BaIn2TeSe3 (C2, No. 5), -1% isotropic strain within the (100) plane by r2SCAN meta-GGA → unit-cell parameter a 6.876 angstrom, b lattice parameter 11.61 angstrom, c-axis lattice parameter 6.576 angstrom, theoretical density 5.231 g/cm³, ⟨dNN⟩ 2.752 angstrom, shortest Ba–X distance (X in the first shell) 3.400 angstrom